Q: What does B2GP-PLYP-D3(BJ)//ωB97X-D3(BJ) give for the gas-phase ion-pair formation e⁻ + SiH(NMe2)2 → SiH(NMe2)⁺ + NMe2⁻ + e⁻ (remark: not checked against measurements)?
A: The thermochemical threshold energy at 0 K is 9.69 eV.

Task: estimate the PBE0-D3(BJ)//ωB97X-D3(BJ) result for the gas-phase dissociative ionization e⁻ + MoCpCl → MoCp + Cl⁺ + 2 e⁻ (remark: not checked against measurements).
Answer: thermochemical threshold energy at 0 K 18.25 eV

Q: What does B2GP-PLYP-D3(BJ)//ωB97X-D3(BJ) give for the gas-phase dissociative ionization e⁻ + HfCl3(O2CH) → HfCl2(O2CH) + Cl⁺ + 2 e⁻ (remark: not checked against measurements)?
A: The thermochemical threshold energy at 0 K is 18.12 eV.

Task: estimate the CCSD(T)//ωB97X-D3(BJ) result for Cl⁻ formation from gaseous Sb(CF3)Cl2 by electron-induced ion-pair dissociation, leaving Sb(CF3)Cl⁺ (remark: not checked against measurements).
Answer: thermochemical threshold energy at 0 K 8.52 eV

Q: What does ωB97M-V//ωB97X-D3(BJ) give for the gas-phase dissociative ionization e⁻ + GeH2(NMe2) → GeH2⁺ (as loosely held pieces) + NMe2 + 2 e⁻ (remark: not checked against measurements)?
A: The thermochemical threshold energy at 0 K is 10.74 eV.

Q: What does B2GP-PLYP-D3(BJ)//ωB97X-D3(BJ) give for the gas-phase dissociative electron attachment e⁻ + MoF2(OH) → MoF(OH)⁻ + F (remark: not checked against measurements; a ground state's spin is unsure)?
A: The thermochemical threshold energy at 0 K is 4.57 eV.

Task: estimate the PBE0-D3(BJ)//ωB97X-D3(BJ) result for the gas-phase electron-impact dissociative ionization CHFBrI + e⁻ → H⁺ + CFBrI + 2e⁻.
Answer: thermochemical threshold energy at 0 K 17.51 eV

Q: What does r2SCAN-D4//ωB97X-D3(BJ) give for the gas-phase dissociative ionization e⁻ + Hf(NMe2)2 → Hf(NMe2) + NMe2⁺ + 2 e⁻ (remark: not checked against measurements; a ground state's spin is unsure; the ion is taken intact, though it has a lower isomer)?
A: The thermochemical threshold energy at 0 K is 12.30 eV.

Task: estimate the r2SCAN-D4//ωB97X-D3(BJ) result for the gas-phase dissociative electron attachment e⁻ + AlH(nPr) → Al(nPr) + H⁻ (remark: not checked against measurements).
Answer: thermochemical threshold energy at 0 K 1.59 eV

Q: What does CCSD(T)//ωB97X-D3(BJ) give for the gas-phase dissociative ionization e⁻ + GaH3(SMe2) → GaH2(SMe2) + H⁺ + 2 e⁻ (remark: not checked against measurements)?
A: The thermochemical threshold energy at 0 K is 17.11 eV.

Task: estimate the r2SCAN-D4//ωB97X-D3(BJ) result for the gas-phase ion-pair formation e⁻ + SnMe2F2 → SnMe2F⁺ + F⁻ + e⁻ (remark: not checked against measurements).
Answer: thermochemical threshold energy at 0 K 8.99 eV

Q: What does B2GP-PLYP-D3(BJ)//ωB97X-D3(BJ) give for the gas-phase dissociative ionization e⁻ + LaCl3(NHMe2) → LaCl2(NHMe2) + Cl⁺ + 2 e⁻ (remark: not checked against measurements)?
A: The thermochemical threshold energy at 0 K is 18.58 eV.

Task: estimate the CCSD(T)//ωB97X-D3(BJ) result for the gas-phase dissociative electron attachment e⁻ + InH3(py) → InH3⁻ + pyridine (py: pyridine) (remark: not checked against measurements).
Answer: thermochemical threshold energy at 0 K 0.31 eV

Q: What does PBE0-D3(BJ)//ωB97X-D3(BJ) give for the electron-attachment-induced cleavage of vapor-phase BH(CO) into neutral B(CO) and the atomic hydrogen anion (remark: not checked against measurements)?
A: The thermochemical threshold energy at 0 K is 3.73 eV.

Task: estimate the PBE0-D3(BJ)//ωB97X-D3(BJ) result for the gas-phase electron-impact dissociative ionization BH2(CF3) + e⁻ → H⁺ + BH(CF3) + 2e⁻ (remark: not checked against measurements).
Answer: thermochemical threshold energy at 0 K 18.02 eV

Task: estimate the PBE0-D3(BJ)//ωB97X-D3(BJ) result for the gas-phase dissociative electron attachment e⁻ + PH2(OMe) → PH2⁻ + OCH3 (remark: not checked against measurements).
Answer: thermochemical threshold energy at 0 K 2.02 eV

Task: estimate the ωB97M-V//ωB97X-D3(BJ) result for the electron-attachment-induced cleavage of vapor-phase BClBr2 into neutral BClBr and the atomic bromine anion (remark: not checked against measurements).
Answer: thermochemical threshold energy at 0 K 1.03 eV

Q: What does CCSD(T)//ωB97X-D3(BJ) give for the electron-attachment-induced cleavage of vapor-phase CI2 into neutral CI and the atomic iodine anion (remark: not checked against measurements)?
A: The thermochemical threshold energy at 0 K is -0.90 eV.

Q: What does ωB97M-V//ωB97X-D3(BJ) give for I⁻ formation from gaseous SiHClBrI by electron-induced ion-pair dissociation, leaving SiHClBr⁺ (remark: not checked against measurements)?
A: The thermochemical threshold energy at 0 K is 7.77 eV.

Q: What does r2SCAN-D4//ωB97X-D3(BJ) give for H atom elimination from SiH2Cl upon gas-phase electron capture to leave the SiHCl⁻ anion (remark: not checked against measurements)?
A: The thermochemical threshold energy at 0 K is 1.38 eV.

Q: What does B2GP-PLYP-D3(BJ)//ωB97X-D3(BJ) give for Cl atom elimination from ScHCl2 upon gas-phase electron capture to leave the ScHCl⁻ anion (remark: not checked against measurements)?
A: The thermochemical threshold energy at 0 K is 4.32 eV.

Task: estimate the ωB97M-V//ωB97X-D3(BJ) result for the gas-phase dissociative electron attachment e⁻ + LaMe2(OH) → LaMe(OH)⁻ + CH3 (remark: not checked against measurements).
Answer: thermochemical threshold energy at 0 K 2.03 eV

Q: What does CCSD(T)//ωB97X-D3(BJ) give for the gas-phase dissociative ionization e⁻ + MoMeCl → MoCl + CH3⁺ + 2 e⁻ (remark: not checked against measurements)?
A: The thermochemical threshold energy at 0 K is 12.12 eV.

Task: estimate the B2GP-PLYP-D3(BJ)//ωB97X-D3(BJ) result for the reaction RuO2(OH)(g) + e⁻ → RuO2(g) + OH⁺(g) + 2e⁻ (remark: not checked against measurements).
Answer: thermochemical threshold energy at 0 K 16.26 eV

Task: estimate the CCSD(T)//ωB97X-D3(BJ) result for the gas-phase dissociative ionization e⁻ + c-C3H6 → C3H5⁺ (SMILES [CH]1CC1) (rearranged) + H + 2 e⁻ (parent molecule: cyclopropane).
Answer: thermochemical threshold energy at 0 K 11.42 eV

Q: What does B2GP-PLYP-D3(BJ)//ωB97X-D3(BJ) give for the gas-phase electron-impact dissociative ionization ScOF + e⁻ → F⁺ + ScO + 2e⁻ (remark: not checked against measurements)?
A: The thermochemical threshold energy at 0 K is 23.33 eV.

Task: estimate the ωB97M-V//ωB97X-D3(BJ) result for the gas-phase electron-impact dissociative ionization e + CF3OCF3 → CF3OCF2⁺ + F + 2e (parent molecule: bis(trifluoromethyl) ether).
Answer: thermochemical threshold energy at 0 K 13.45 eV

Q: What does ωB97M-V//ωB97X-D3(BJ) give for the gas-phase dissociative ionization e⁻ + RuF(CO)2 → Ru(CO)2 + F⁺ + 2 e⁻ (remark: not checked against measurements)?
A: The thermochemical threshold energy at 0 K is 22.29 eV.

Q: What does B2GP-PLYP-D3(BJ)//ωB97X-D3(BJ) give for Cl⁻ formation from gaseous CuCl(PH3) by electron-induced ion-pair dissociation, leaving Cu(PH3)⁺ (remark: not checked against measurements)?
A: The thermochemical threshold energy at 0 K is 7.30 eV.

Q: What does r2SCAN-D4//ωB97X-D3(BJ) give for the gas-phase ion-pair formation e⁻ + RuMe(CO)2 → Ru(CO)2⁺ + CH3⁻ + e⁻ (remark: not checked against measurements)?
A: The thermochemical threshold energy at 0 K is 9.87 eV.

Q: What does r2SCAN-D4//ωB97X-D3(BJ) give for the gas-phase ion-pair formation e⁻ + Ru(Me-amd)(CO) → Ru(CO)⁺ + Me-amd⁻ + e⁻ (Me-amd: N,N'-dimethylacetamidinato) (remark: not checked against measurements)?
A: The thermochemical threshold energy at 0 K is 9.59 eV.

Task: estimate the CCSD(T)//ωB97X-D3(BJ) result for dissociative electron attachment to gas-phase P(SiH3)3 forming SiH3⁻ and P(SiH3)2 (remark: not checked against measurements).
Answer: thermochemical threshold energy at 0 K 1.76 eV